Calculations on an O atom (bonded to 2 In, 1 Ga and 1 Zn; to 3 In and 1 Ga without the defect; 3.86 Å from the defect) at interstitial H (charge -1; as a hydroxyl; nearest metals Zn at 2.5 Å, In at 2.6 Å, In at 2.8 Å, In at 2.9 Å and In at 3.3 Å) in amorphous oxide with a metal composition of In:Ga:Zn = 10:1:1 with DFT (r2SCAN) (remark: not checked against measurements; a learned potential made the glass; it may ionize in a larger cell; metals trap two of the electrons, and in HSE06 such forms are almost never as stable as charge +1; without the cell's charged background, about 0.2 eV higher per unit of positive charge; with the core hole its sign may differ) yield an initial-state oxygen 1s core-electron binding energy minus its mean value in the film without defects of 0.19 eV and an initial-state contribution to the O 1s binding energy shift, referenced to the same atom with no defect present of -0.03 eV.

Calculations on an O atom (bonded to 1 Ga and 2 Zn; 3.85 Å from the defect) at an O vacancy (charge +2; the missing O was bonded to 3 Zn; nearest metals Zn at 2.1 Å, Zn at 2.7 Å, Zn at 2.7 Å, Ga at 3.2 Å and Zn at 3.3 Å) in amorphous GaZnO_x (Ga/Zn = 1/2) with DFT (r2SCAN) (remark: not checked against measurements; a learned potential made the glass; includes a lasting rearrangement of the glass; without the cell's charged background, about 0.2 eV higher per unit of positive charge; with the core hole its sign may differ) yield an initial-state oxygen 1s core-electron binding energy minus its mean value in the film without defects of 0.25 eV and an initial-state contribution to the O 1s binding energy shift, referenced to the same atom with no defect present of 0.47 eV.

Calculations on an O atom (bonded to 3 Ga; 3.80 Å from the defect) at interstitial H (charge -1; as a hydroxyl; nearest metals Ga at 2.4 Å, Ga at 2.6 Å, Ga at 2.9 Å, Zn at 3.0 Å and Ga at 3.1 Å) in amorphous GaZnO_x (Ga/Zn = 2/1) with DFT (r2SCAN) (remark: not checked against measurements; a learned potential made the glass; metals trap two of the electrons; without the cell's charged background, about 0.2 eV higher per unit of positive charge; with the core hole its sign may differ) yield an initial-state oxygen 1s core-electron binding energy minus its mean value in the film without defects of 0.57 eV and an initial-state contribution to the O 1s binding energy shift, referenced to the same atom with no defect present of 0.14 eV.

With DFT (r2SCAN), we obtain for an O atom (bonded to 3 In and 1 Ga; to 2 In and 1 Ga without the defect; 2.51 Å from the defect) at interstitial H (charge -1; as H on metal; nearest metals In at 1.8 Å, In at 2.3 Å, Ga at 2.5 Å, In at 3.2 Å and Ga at 3.5 Å) in amorphous In-Ga oxide (In:Ga = 2:1) (remark: not checked against measurements; a learned potential made the glass; usually not the lowest form at this charge; without the cell's charged background, about 0.2 eV higher per unit of positive charge; with the core hole its sign may differ) an initial-state oxygen 1s core-electron binding energy minus its mean value in the film without defects of -0.19 eV and an initial-state contribution to the O 1s binding energy shift, referenced to the same atom with no defect present of -0.12 eV.

With DFT (r2SCAN), we obtain for an O atom (bonded to 3 Ga and 1 Zn; 3.99 Å from the defect) at an O vacancy holding two H (charge +2; as one H on metal and a hydroxyl; the missing O was bonded to 2 Ga and 1 Zn; nearest metals Ga at 1.8 Å, Ga at 2.1 Å, Zn at 2.5 Å, Ga at 2.9 Å and Ga at 3.1 Å) in amorphous GaZnO_x (Ga/Zn = 5/1) (remark: not checked against measurements; a learned potential made the glass; without the cell's charged background, about 0.2 eV higher per unit of positive charge; with the core hole its sign may differ) an initial-state oxygen 1s core-electron binding energy minus its mean value in the film without defects of 0.90 eV and an initial-state contribution to the O 1s binding energy shift, referenced to the same atom with no defect present of 0.28 eV.

Calculations on an O atom (bonded to 2 Ga and 1 Zn; 3.59 Å from the defect) at interstitial H (charge -1; as a hydroxyl; nearest metals In at 2.3 Å, Ga at 2.5 Å, Ga at 2.6 Å, Ga at 2.7 Å and Zn at 3.0 Å) in amorphous oxide with a metal composition of In:Ga:Zn = 2:3:1 with DFT (r2SCAN) (remark: not checked against measurements; a learned potential made the glass; metals trap two of the electrons, and in HSE06 such forms are almost never as stable as charge +1; includes a lasting rearrangement of the glass; without the cell's charged background, about 0.2 eV higher per unit of positive charge; with the core hole its sign may differ) yield an initial-state oxygen 1s core-electron binding energy minus its mean value in the film without defects of 0.43 eV and an initial-state contribution to the O 1s binding energy shift, referenced to the same atom with no defect present of 0.15 eV.

Calculations on an O atom (bonded to 1 In and 2 Ga; 2.89 Å from the defect) at an O vacancy holding one H (charge -1; as H on metal; the missing O was bonded to 1 In, 2 Ga and 1 Zn; nearest metals Zn at 1.9 Å, Ga at 1.9 Å, In at 2.5 Å, Ga at 2.9 Å and Ga at 3.1 Å) in InGaZnO4 in the amorphous state with DFT (r2SCAN) (remark: not checked against measurements; a learned potential made the glass; it may ionize in a larger cell; metals trap two of the electrons, and in HSE06 such forms are almost never as stable as charge +1; includes a lasting rearrangement of the glass; without the cell's charged background, about 0.2 eV higher per unit of positive charge; with the core hole its sign may differ) yield an initial-state oxygen 1s core-electron binding energy minus its mean value in the film without defects of 0.55 eV and an initial-state contribution to the O 1s binding energy shift, referenced to the same atom with no defect present of 0.38 eV.

With DFT (r2SCAN), we obtain for an O atom (bonded to 1 In, 1 Ga and 2 Zn; 3.13 Å from the defect) at an O vacancy (charge 0; the missing O was bonded to 2 In, 1 Ga and 1 Zn; nearest metals Zn at 1.7 Å, Ga at 2.0 Å, In at 2.4 Å, In at 2.6 Å and Ga at 3.2 Å) in amorphous oxide with a metal composition of In:Ga:Zn = 4:1:1 (remark: not checked against measurements; a learned potential made the glass; with the core hole its sign may differ) an initial-state oxygen 1s core-electron binding energy minus its mean value in the film without defects of -0.16 eV and an initial-state contribution to the O 1s binding energy shift, referenced to the same atom with no defect present of -0.30 eV.

With DFT (r2SCAN), we obtain for an O atom (neighbours Ga at 1.78 Å (which has 4 O), In at 1.97 Å (4 O); 2.92 Å from the defect) at an O vacancy (charge 0; the missing O was bonded to 2 In and 1 Ga; nearest metals In at 1.8 Å, Ga at 1.8 Å, In at 2.5 Å, Ga at 3.6 Å and Ga at 3.6 Å) in amorphous In-Ga oxide (In:Ga = 1:2) (remark: not checked against measurements; a learned potential made the glass; with the core hole its sign may differ) an initial-state oxygen 1s core-electron binding energy minus its mean value in the film without defects of -0.47 eV and an initial-state contribution to the O 1s binding energy shift, referenced to the same atom with no defect present of 0.49 eV.

With DFT (r2SCAN), we obtain for an O atom (bonded to 3 In and 1 Ga; 2.75 Å from the defect) at interstitial H (charge +1; as a hydroxyl; nearest metals In at 2.5 Å, In at 2.6 Å, Ga at 2.6 Å, Zn at 2.7 Å and In at 2.7 Å) in amorphous oxide with a metal composition of In:Ga:Zn = 2:1:3 (remark: not checked against measurements; a learned potential made the glass; without the cell's charged background, about 0.2 eV higher per unit of positive charge; with the core hole its sign may differ) an initial-state oxygen 1s core-electron binding energy minus its mean value in the film without defects of 0.20 eV and an initial-state contribution to the O 1s binding energy shift, referenced to the same atom with no defect present of 0.05 eV.

With DFT (r2SCAN), we obtain for an O atom (bonded to 2 In and 1 Ga; 3.19 Å from the defect) at an O vacancy (charge +2; the missing O was bonded to 3 In; nearest metals In at 2.2 Å, In at 2.3 Å, In at 2.4 Å, Ga at 3.6 Å and Ga at 3.8 Å) in amorphous In-Ga oxide (In:Ga = 3:1) (remark: not checked against measurements; a learned potential made the glass; includes a lasting rearrangement of the glass; without the cell's charged background, about 0.2 eV higher per unit of positive charge; with the core hole its sign may differ) an initial-state oxygen 1s core-electron binding energy minus its mean value in the film without defects of 0.29 eV and an initial-state contribution to the O 1s binding energy shift, referenced to the same atom with no defect present of 0.25 eV.

Calculations on an O atom (bonded to 3 In; to 4 In without the defect; 3.30 Å from the defect) at an O vacancy (charge +2; the missing O was bonded to 2 In and 1 Zn; nearest metals Zn at 2.1 Å, In at 2.5 Å, In at 2.5 Å, Zn at 2.6 Å and In at 3.4 Å) in amorphous InZnO_x (In/Zn = 5/1) with DFT (r2SCAN) (remark: not checked against measurements; a learned potential made the glass; without the cell's charged background, about 0.2 eV higher per unit of positive charge; with the core hole its sign may differ) yield an initial-state oxygen 1s core-electron binding energy minus its mean value in the film without defects of 0.19 eV and an initial-state contribution to the O 1s binding energy shift, referenced to the same atom with no defect present of 0.16 eV.

Calculations on an O atom (bonded to 3 Ga; 3.80 Å from the defect) at an O vacancy (charge +2; the missing O was bonded to 3 Ga; nearest metals Ga at 2.0 Å, Ga at 2.2 Å, Ga at 2.6 Å, Ga at 3.1 Å and Ga at 3.4 Å) in Ga2O3 in the amorphous state with DFT (r2SCAN) (remark: not checked against measurements; a learned potential made the glass; without the cell's charged background, about 0.2 eV higher per unit of positive charge; with the core hole its sign may differ) yield an initial-state oxygen 1s core-electron binding energy minus its mean value in the film without defects of 0.10 eV and an initial-state contribution to the O 1s binding energy shift, referenced to the same atom with no defect present of -0.04 eV.

Calculations on an O atom (bonded to 1 Ga and 2 Zn; 2.97 Å from the defect) at interstitial H (charge -1; as H on metal; nearest metals Zn at 1.7 Å, Zn at 1.7 Å, Ga at 2.6 Å, Ga at 3.0 Å and Zn at 3.4 Å) in amorphous GaZnO_x (Ga/Zn = 1/1) with DFT (r2SCAN) (remark: not checked against measurements; a learned potential made the glass; the structure isn't a minimum in HSE06; usually not the lowest form at this charge; without the cell's charged background, about 0.2 eV higher per unit of positive charge; with the core hole its sign may differ) yield an initial-state oxygen 1s core-electron binding energy minus its mean value in the film without defects of -0.10 eV and an initial-state contribution to the O 1s binding energy shift, referenced to the same atom with no defect present of -0.09 eV.

Calculations on an O atom (bonded to 3 Ga; 3.67 Å from the defect) at an O vacancy with two H 4.2 and 7.2 Å away (charge +2; as one H on metal and a hydroxyl; the missing O was bonded to 3 Ga; the metals nearest to the vacant site are Ga at 1.9 Å, Ga at 2.2 Å, Ga at 2.3 Å, Ga at 3.0 Å and Ga at 3.0 Å) in amorphous InGaO_x (In/Ga = 1/5) with DFT (r2SCAN) (remark: not checked against measurements; a learned potential made the glass; without the cell's charged background, about 0.2 eV higher per unit of positive charge; with the core hole its sign may differ) yield an initial-state oxygen 1s core-electron binding energy minus its mean value in the film without defects of 0.94 eV and an initial-state contribution to the O 1s binding energy shift, referenced to the same atom with no defect present of 0.09 eV.

With DFT (r2SCAN), we obtain for an O atom (bonded to 3 In and 1 Zn; 2.58 Å from the defect) at an O vacancy (charge 0; the missing O was bonded to 1 In, 1 Ga and 2 Zn; nearest metals Ga at 1.7 Å, Zn at 2.0 Å, In at 2.4 Å, Zn at 2.5 Å and Ga at 3.2 Å) in amorphous oxide with a metal composition of In:Ga:Zn = 3:2:1 (remark: not checked against measurements; a learned potential made the glass; with the core hole its sign may differ) an initial-state oxygen 1s core-electron binding energy minus its mean value in the film without defects of 0.23 eV and an initial-state contribution to the O 1s binding energy shift, referenced to the same atom with no defect present of 0.30 eV.

Calculations on an O atom (bonded to 2 In and 2 Zn; 3.01 Å from the defect) at an O vacancy with one H 2.7 Å away (charge -1; as H on metal; the missing O was bonded to 1 In and 3 Zn; the metals nearest to the vacant site are Zn at 1.6 Å, Zn at 1.8 Å, In at 2.0 Å, Zn at 2.2 Å and Zn at 3.1 Å) in amorphous oxide with a metal composition of In:Ga:Zn = 5:1:6 with DFT (r2SCAN) (remark: not checked against measurements; a learned potential made the glass; it may ionize in a larger cell; metals trap two of the electrons, and in HSE06 such forms are almost never as stable as charge +1; without the cell's charged background, about 0.2 eV higher per unit of positive charge; with the core hole its sign may differ) yield an initial-state oxygen 1s core-electron binding energy minus its mean value in the film without defects of -0.26 eV and an initial-state contribution to the O 1s binding energy shift, referenced to the same atom with no defect present of 0.00 eV.

With DFT (r2SCAN), we obtain for an O atom (bonded to 2 In and 2 Zn; 2.48 Å from the defect) at an O vacancy holding two H (charge +2; as one H on metal and a hydroxyl; the missing O was bonded to 2 In and 2 Zn; nearest metals In at 2.1 Å, Zn at 2.1 Å, Zn at 2.4 Å, In at 2.8 Å and Zn at 3.0 Å) in amorphous InZnO_x (In/Zn = 1/2) (remark: not checked against measurements; a learned potential made the glass; without the cell's charged background, about 0.2 eV higher per unit of positive charge; with the core hole its sign may differ) an initial-state oxygen 1s core-electron binding energy minus its mean value in the film without defects of 0.26 eV and an initial-state contribution to the O 1s binding energy shift, referenced to the same atom with no defect present of 0.45 eV.

With DFT (r2SCAN), we obtain for an O atom (bonded to 2 In and 1 Ga; 2.53 Å from the defect) at an O vacancy holding one H (charge +1; as H on metal; the missing O was bonded to 1 In, 2 Ga and 1 Zn; nearest metals Ga at 1.8 Å, Zn at 1.8 Å, In at 2.2 Å, Ga at 2.9 Å and In at 3.7 Å) in amorphous oxide with a metal composition of In:Ga:Zn = 2:1:1 (remark: not checked against measurements; a learned potential made the glass; without the cell's charged background, about 0.2 eV higher per unit of positive charge; with the core hole its sign may differ) an initial-state oxygen 1s core-electron binding energy minus its mean value in the film without defects of -0.45 eV and an initial-state contribution to the O 1s binding energy shift, referenced to the same atom with no defect present of 0.00 eV.

With DFT (r2SCAN), we obtain for an O atom (bonded to 1 In and 2 Ga; 2.98 Å from the defect) at interstitial H (charge -1; as a hydroxyl; nearest metals Zn at 2.3 Å, Ga at 2.3 Å, In at 2.5 Å, Ga at 2.8 Å and Ga at 3.0 Å) in amorphous oxide with a metal composition of In:Ga:Zn = 1:4:1 (remark: not checked against measurements; a learned potential made the glass; metals trap two of the electrons, and in HSE06 such forms are almost never as stable as charge +1; without the cell's charged background, about 0.2 eV higher per unit of positive charge; with the core hole its sign may differ) an initial-state oxygen 1s core-electron binding energy minus its mean value in the film without defects of -0.06 eV and an initial-state contribution to the O 1s binding energy shift, referenced to the same atom with no defect present of -0.16 eV.

With DFT (r2SCAN), we obtain for an O atom (bonded to 3 Ga and 1 Zn; to 3 Ga without the defect; 2.39 Å from the defect) at an O vacancy (charge +2; the missing O was bonded to 2 Ga and 2 Zn; nearest metals Ga at 2.1 Å, Zn at 2.2 Å, Zn at 2.5 Å, Ga at 2.6 Å and Ga at 3.4 Å) in amorphous oxide with a metal composition of In:Ga:Zn = 1:2:1 (remark: not checked against measurements; a learned potential made the glass; without the cell's charged background, about 0.2 eV higher per unit of positive charge; with the core hole its sign may differ) an initial-state oxygen 1s core-electron binding energy minus its mean value in the film without defects of 0.80 eV and an initial-state contribution to the O 1s binding energy shift, referenced to the same atom with no defect present of 0.71 eV.

Calculations on an O atom (bonded to 1 In and 3 Zn; 2.97 Å from the defect) at interstitial H (charge -1; as H on metal; nearest metals Zn at 1.6 Å, In at 1.9 Å, Zn at 2.4 Å, Zn at 3.1 Å and Zn at 3.4 Å) in amorphous In-Zn oxide (In:Zn = 1:3) with DFT (r2SCAN) (remark: not checked against measurements; a learned potential made the glass; usually not the lowest form at this charge; without the cell's charged background, about 0.2 eV higher per unit of positive charge; with the core hole its sign may differ) yield an initial-state oxygen 1s core-electron binding energy minus its mean value in the film without defects of 0.45 eV and an initial-state contribution to the O 1s binding energy shift, referenced to the same atom with no defect present of 0.16 eV.

With DFT (r2SCAN), we obtain for an O atom (neighbours Zn at 1.83 Å (which has 3 O), Ga at 1.86 Å (4 O), Ga at 1.91 Å (4 O); 3.4 Å from the defect) at an O vacancy (charge +2; the missing O was bonded to 2 In and 2 Zn; nearest metals Zn at 1.8 Å, In at 2.3 Å, In at 2.3 Å, Zn at 2.8 Å and Ga at 3.3 Å) in amorphous oxide with a metal composition of In:Ga:Zn = 1:1:2 (remark: not checked against measurements; a learned potential made the glass; without the cell's charged background, about 0.2 eV higher per unit of positive charge; with the core hole its sign may differ) an initial-state oxygen 1s core-electron binding energy minus its mean value in the film without defects of 0.39 eV and an initial-state contribution to the O 1s binding energy shift, referenced to the same atom with no defect present of 1.05 eV.

With DFT (r2SCAN), we obtain for an O atom (bonded to 1 In and 3 Zn; 2.94 Å from the defect) at an O vacancy holding one H (charge +1; as H on metal; the missing O was bonded to 4 Zn; nearest metals Zn at 1.9 Å, Zn at 2.0 Å, Zn at 2.1 Å, Zn at 3.1 Å and Zn at 3.1 Å) in amorphous In-Zn oxide (In:Zn = 1:5) (remark: not checked against measurements; a learned potential made the glass; without the cell's charged background, about 0.2 eV higher per unit of positive charge; with the core hole its sign may differ) an initial-state oxygen 1s core-electron binding energy minus its mean value in the film without defects of 0.36 eV and an initial-state contribution to the O 1s binding energy shift, referenced to the same atom with no defect present of -0.03 eV.

Calculations on an O atom (bonded to 1 In, 1 Ga and 2 Zn; 2.75 Å from the defect) at an O vacancy with one H 2.7 Å away (charge -1; as H on metal; the missing O was bonded to 2 In and 1 Ga; the metals nearest to the vacant site are In at 1.5 Å, Ga at 1.7 Å, In at 2.9 Å, Zn at 3.2 Å and In at 3.3 Å) in amorphous oxide with a metal composition of In:Ga:Zn = 3:1:1 with DFT (r2SCAN) (remark: not checked against measurements; a learned potential made the glass; metals trap two of the electrons, and in HSE06 such forms are almost never as stable as charge +1; includes a lasting rearrangement of the glass; without the cell's charged background, about 0.2 eV higher per unit of positive charge; with the core hole its sign may differ) yield an initial-state oxygen 1s core-electron binding energy minus its mean value in the film without defects of 0.30 eV and an initial-state contribution to the O 1s binding energy shift, referenced to the same atom with no defect present of 0.10 eV.

With DFT (r2SCAN), we obtain for an O atom (bonded to 2 In and 1 Ga; to 3 In and 1 Ga without the defect; 3.72 Å from the defect) at interstitial H (charge +1; as a hydroxyl; nearest metals In at 2.5 Å, In at 2.6 Å, In at 2.7 Å, Ga at 2.8 Å and Ga at 2.8 Å) in amorphous InGaO_x (In/Ga = 1/1) (remark: not checked against measurements; a learned potential made the glass; includes a lasting rearrangement of the glass; without the cell's charged background, about 0.2 eV higher per unit of positive charge; with the core hole its sign may differ) an initial-state oxygen 1s core-electron binding energy minus its mean value in the film without defects of 0.97 eV and an initial-state contribution to the O 1s binding energy shift, referenced to the same atom with no defect present of 0.34 eV.

With DFT (r2SCAN), we obtain for an O atom (neighbours Zn at 1.92 Å (which has 4 O), Zn at 1.92 Å (3 O), Zn at 1.99 Å (4 O), Zn at 2.08 Å (4 O)) in amorphous Ga-Zn oxide (Ga:Zn = 1:5) (defect-free, quenched sample 5) (remark: not checked against measurements; a learned potential made the glass) an initial-state oxygen 1s core-electron binding energy minus its mean value in the film without defects of -0.45 eV.

Calculations on an O atom (bonded to 2 In and 1 Zn; 2.74 Å from the defect) at an O vacancy holding one H (charge +1; as H on metal; the missing O was bonded to 2 In and 2 Zn; nearest metals Zn at 1.9 Å, In at 2.1 Å, Zn at 2.6 Å, In at 3.0 Å and In at 3.6 Å) in amorphous InZnO_x (In/Zn = 1/1) with DFT (r2SCAN) (remark: not checked against measurements; a learned potential made the glass; without the cell's charged background, about 0.2 eV higher per unit of positive charge; with the core hole its sign may differ) yield an initial-state oxygen 1s core-electron binding energy minus its mean value in the film without defects of -0.38 eV and an initial-state contribution to the O 1s binding energy shift, referenced to the same atom with no defect present of -0.02 eV.

Calculations on an O atom (bonded to 3 In; 3.76 Å from the defect) at an O vacancy (charge +2; the missing O was bonded to 3 In; nearest metals In at 2.4 Å, In at 2.5 Å, Zn at 2.8 Å, In at 3.2 Å and In at 3.4 Å) in amorphous InZnO_x (In/Zn = 2/1) with DFT (r2SCAN) (remark: not checked against measurements; a learned potential made the glass; without the cell's charged background, about 0.2 eV higher per unit of positive charge; with the core hole its sign may differ) yield an initial-state oxygen 1s core-electron binding energy minus its mean value in the film without defects of 0.11 eV and an initial-state contribution to the O 1s binding energy shift, referenced to the same atom with no defect present of 0.07 eV.

With DFT (r2SCAN), we obtain for an O atom (bonded to 1 Ga and 3 Zn; 3.64 Å from the defect) at interstitial H (charge +1; as a hydroxyl; nearest metals Zn at 2.4 Å, Zn at 2.4 Å, Zn at 2.5 Å, Ga at 2.6 Å and Zn at 2.6 Å) in amorphous oxide with a metal composition of In:Ga:Zn = 1:3:6 (remark: not checked against measurements; a learned potential made the glass; without the cell's charged background, about 0.2 eV higher per unit of positive charge; with the core hole its sign may differ) an initial-state oxygen 1s core-electron binding energy minus its mean value in the film without defects of 0.22 eV and an initial-state contribution to the O 1s binding energy shift, referenced to the same atom with no defect present of -0.07 eV.